{"formula": "IrBe2", "sg": "I4/mmm, no. 139", "case": "spin-orbit: if heavy", "xc": "Eliashberg theory (on r2SCAN's linear response, with PBEsol's spin-orbit correction)", "clean-limit coherence length (r2SCAN, with any SOC correction) [nm]": 1634, "λ⟨ω²⟩ (r2SCAN, with any SOC correction) [meV²]": 670}
{"formula": "Ti6TaV3O22", "sg": "P1, no. 1", "xc": "r2SCAN+U", "modulus of rigidity [GPa]": 89, "Young's modulus (Y) [GPa]": 227}
{"formula": "Si15As11", "sg": "P2/m, no. 10", "xc": "HSE06 hybrid DFT", "computed band gap E_g [eV]": 1.5}
{"formula": "Ti2TaMoC4", "sg": "P2/m, no. 10", "xc": "GGA-PBEsol", "net magnetic moment μ [μB per atom]": 0.0}
{"formula": "CaTm5MgS8", "sg": "Immm, no. 71", "case": "(001) slab", "xc": "GGA-PBEsol", "surface energy per unit area [J/m^2]": 0.7}
{"formula": "K3AgAu3", "sg": "Cmcm, no. 63", "xc": "r2SCAN+rVV10", "net magnetic moment μ [μB per atom]": 0.0}
{"formula": "Tl2PdAs4Se8", "sg": "P-1, no. 2", "case": "(01-1) slab", "xc": "r2SCAN+rVV10", "surface energy per unit area [J/m^2]": 0.3}
{"formula": "Li2Rh", "sg": "P63/mmc", "xc": "r2SCAN meta-GGA", "remark": "the magnetic order is undecided", "net magnetic moment μ [μB per atom]": 0.0}